Simulation summary

compound	case	theory	remark	E_tot w.r.t. the polar form [meV per 4-atom cell]
single-layer GeS with the SnS-type structure	in a form with no polar shift, on the polar form's lattice	PBEsol	not checked against measurements	99.54
single-layer GeSe with the SnS-type structure	at +2% strain along the armchair axis with the other axis held, in a form with no polar shift, on the polar form's lattice	LDA	not checked against measurements	54.08
single layer of SnS-type SnS	at +2% strain along the zigzag axis with the other axis held, in a form with no polar shift, on the polar form's lattice	PBEsol	not checked against measurements	3.50
single-layer SnTe with the SnS-type structure	at +2% biaxial strain, in a form with the polar displacement turned along the zigzag axis, on the polar form's lattice	r2SCAN+rVV10	not checked against measurements	22.39
single-layer SnSe with the SnS-type structure	at -2% strain along the zigzag axis with the other axis held, in a form with the polar displacement turned along the zigzag axis, on the polar form's lattice	r2SCAN+rVV10	not checked against measurements	72.17